[DFT (r2SCAN)] Ba1 Co1 O8 S2 (C2/m): reflectivity R(λ = 589 nm) = 6.782 %, refractive index at a wavelength of 589 nm = 1.704, optical extinction coefficient at a wavelength of 589 nm = 0.017, refractive index at a wavelength of 193 nm = 1.862, optical extinction coefficient at a wavelength of 193 nm = 0.036
[DFT (r2SCAN)] strontium iridium sulfide Sr4IrS6 (R-3c): reflectivity R(λ = 589 nm) = 20.49 %, refractive index at a wavelength of 589 nm = 2.651, optical extinction coefficient at a wavelength of 589 nm = 0.091, refractive index at a wavelength of 193 nm = 2.026, optical extinction coefficient at a wavelength of 193 nm = 1.314
[DFT (r2SCAN)] Ag1 La1 O8 S1 Se1 (P3m1): reflectivity R(λ = 589 nm) = 8.156 %, refractive index at a wavelength of 589 nm = 1.800, optical extinction coefficient at a wavelength of 589 nm = 0.000, refractive index at a wavelength of 193 nm = 1.913, optical extinction coefficient at a wavelength of 193 nm = 0.409
[HSE06+BSE] Al2 K2 S1 Se3 (P1): reflectivity R(λ = 589 nm) = 14.08 %, refractive index at a wavelength of 589 nm = 2.201
[DFT-PBEsol] cadmium oxide CdO (Pm-3n), neutral Cd vacancy (V_Cd), cell size N_atoms = 24: reflectivity R(λ = 589 nm) = 9.583 %, refractive index at a wavelength of 589 nm = 1.713, optical extinction coefficient at a wavelength of 589 nm = 0.467, refractive index at a wavelength of 193 nm = 1.682, optical extinction coefficient at a wavelength of 193 nm = 0.536
[DFT (r2SCAN)] Ge4 S2 Se1 Te1 (Pm) (remark: doubtful): reflectivity R(λ = 589 nm) = 62.90 %, refractive index at a wavelength of 589 nm = 4.109, optical extinction coefficient at a wavelength of 589 nm = 4.266
[DFT (r2SCAN)] hafnium titanium nitride Hf2TiN2 (C2/m): reflectivity R(λ = 589 nm) = 50.87 %, refractive index at a wavelength of 589 nm = 2.911, optical extinction coefficient at a wavelength of 589 nm = 2.899, refractive index at a wavelength of 193 nm = 2.055, optical extinction coefficient at a wavelength of 193 nm = 1.503
[TASK] zinc oxide ZnO: reflectivity R(λ = 589 nm) = 10.87 %, refractive index at a wavelength of 589 nm = 1.984, optical extinction coefficient at a wavelength of 589 nm = 0.011, refractive index at a wavelength of 193 nm = 1.871, optical extinction coefficient at a wavelength of 193 nm = 0.284 [observed: refractive index 2.029 (at 589 nm)]
[optB88-vdW] D03 WTa3 (remark: doubtful): reflectivity R(λ = 589 nm) = 50.21 %, refractive index at a wavelength of 589 nm = 3.125, optical extinction coefficient at a wavelength of 589 nm = 2.844, optical extinction coefficient at a wavelength of 193 nm = 3.118
[DFT (r2SCAN)] ScPdSn (P-62m): reflectivity R(λ = 589 nm) = 52.08 %, refractive index at a wavelength of 589 nm = 3.780, optical extinction coefficient at a wavelength of 589 nm = 2.950, refractive index at a wavelength of 193 nm = 1.353, optical extinction coefficient at a wavelength of 193 nm = 2.163
[r²SCAN-L] La2Pt2Mg intermetallic (P4/mbm): reflectivity R(λ = 589 nm) = 44.49 %, refractive index at a wavelength of 589 nm = 2.373, optical extinction coefficient at a wavelength of 589 nm = 2.392, refractive index at a wavelength of 193 nm = 1.075, optical extinction coefficient at a wavelength of 193 nm = 2.008
[DFT (r2SCAN)] C1 In5 N2 P2 (C2/m): reflectivity R(λ = 589 nm) = 31.22 %, refractive index at a wavelength of 589 nm = 3.124, optical extinction coefficient at a wavelength of 589 nm = 1.077, refractive index at a wavelength of 193 nm = 1.252, optical extinction coefficient at a wavelength of 193 nm = 1.911
[DFT (r2SCAN)] Pd3AuCu4Sn4 (I4mm): reflectivity R(λ = 589 nm) = 68.97 %, refractive index at a wavelength of 589 nm = 1.365, optical extinction coefficient at a wavelength of 589 nm = 3.464, refractive index at a wavelength of 193 nm = 1.122, optical extinction coefficient at a wavelength of 193 nm = 1.850
[mBEEF] Ge6 Hf1 Si2 Ti1 W2 (C2): reflectivity R(λ = 589 nm) = 53.19 %, refractive index at a wavelength of 589 nm = 4.416, optical extinction coefficient at a wavelength of 589 nm = 2.899, refractive index at a wavelength of 193 nm = 1.719, optical extinction coefficient at a wavelength of 193 nm = 3.453
[DFT-PBEsol] TiCoAl5 intermetallic (P4/mmm): reflectivity R(λ = 589 nm) = 47.23 %, refractive index at a wavelength of 589 nm = 3.302, optical extinction coefficient at a wavelength of 589 nm = 2.553, refractive index at a wavelength of 193 nm = 0.943, optical extinction coefficient at a wavelength of 193 nm = 2.772
[rev-vdW-DF2] ZrW2MoSe7S (Pm): reflectivity R(λ = 589 nm) = 40.15 %, refractive index at a wavelength of 589 nm = 4.235, refractive index at a wavelength of 193 nm = 1.656, optical extinction coefficient at a wavelength of 193 nm = 2.200
[rSCAN] SnPbSeTe (I-4m2): reflectivity R(λ = 589 nm) = 62.58 %, refractive index at a wavelength of 589 nm = 5.225, optical extinction coefficient at a wavelength of 589 nm = 4.135, refractive index at a wavelength of 193 nm = 1.221, optical extinction coefficient at a wavelength of 193 nm = 1.249
[DFT-PBEsol] Zr3Ir2PdAl3 (P-62m): reflectivity R(λ = 589 nm) = 59.75 %, refractive index at a wavelength of 589 nm = 3.738, optical extinction coefficient at a wavelength of 589 nm = 3.834, refractive index at a wavelength of 193 nm = 1.292, optical extinction coefficient at a wavelength of 193 nm = 2.195
[DFT-PBEsol] beryllium mercury telluride BeHg4Te5 (Cm): reflectivity R(λ = 589 nm) = 38.43 %, refractive index at a wavelength of 589 nm = 3.338, optical extinction coefficient at a wavelength of 589 nm = 1.693, refractive index at a wavelength of 193 nm = 1.153, optical extinction coefficient at a wavelength of 193 nm = 2.186
[mBJ] tungsten oxide WO3 (P4/nmm), Fe-for-W substitution (Fe_W), dopant: Fe, 25%: reflectivity R(λ = 589 nm) = 15.01 %, refractive index at a wavelength of 589 nm = 2.212, optical extinction coefficient at a wavelength of 589 nm = 0.305, refractive index at a wavelength of 193 nm = 1.458, optical extinction coefficient at a wavelength of 193 nm = 1.419
[DFT (r2SCAN)] BaSrRu2O6 (Imm2) (remark: doubtful: two programs disagree under PBEsol): reflectivity R(λ = 589 nm) = 15.55 %, optical extinction coefficient at a wavelength of 589 nm = 0.685, optical extinction coefficient at a wavelength of 193 nm = 1.049
[SCAN+rVV10] Hf3Zr2WSi6C12 (P31m): reflectivity R(λ = 589 nm) = 29.07 %, refractive index at a wavelength of 589 nm = 3.051, optical extinction coefficient at a wavelength of 589 nm = 0.891, refractive index at a wavelength of 193 nm = 2.692, optical extinction coefficient at a wavelength of 193 nm = 2.194
[DFT-PBEsol] CdWSe4 (Pnc2): reflectivity R(λ = 589 nm) = 49.08 %, refractive index at a wavelength of 589 nm = 2.503, optical extinction coefficient at a wavelength of 589 nm = 2.718, refractive index at a wavelength of 193 nm = 1.795, optical extinction coefficient at a wavelength of 193 nm = 1.795
[DFT (r2SCAN)] Al1 Ga2 Ni1 Ru2 Ti3 (Amm2): reflectivity R(λ = 589 nm) = 58.77 %, refractive index at a wavelength of 589 nm = 4.060, optical extinction coefficient at a wavelength of 589 nm = 3.713, refractive index at a wavelength of 193 nm = 1.342, optical extinction coefficient at a wavelength of 193 nm = 2.147